| Crystal | Space group | System | Functional | Remark | Magnetization M [μB/atom] |
|---|---|---|---|---|---|
| Rb4CuMnF8 | I4/mcm, #140 | - | DFT (r2SCAN) | - | 0.4 |
| BaMnO3 | P63mc, #186 | - | DFT (PBEsol) | not the ground state | 0.6 |
| CrNbS4 | Cmmm, #65 | -2.25% biaxial strain in the (001) plane, other dimensions held | DFT (PBEsol) | - | 0.4 |
| V2AlO4 | I41/amd, #141 | - | DFT (LDA) | - | 0.0 |
| Cu2SeSO8 | Amm2, #38 | - | hybrid DFT (HSE06) | - | 0.2 |
| CaHfFe4 | F-43m | - | rev-vdW-DF2 | - | 0.9 |
| CaTaCo5Ni5 | Cmm2, #35 | - | SCAN | - | 0.8 |
| CdCl2-type NiCl2 | - | -4.5% biaxial strain in the (0001) plane | DFT (r2SCAN) | - | 0.7 |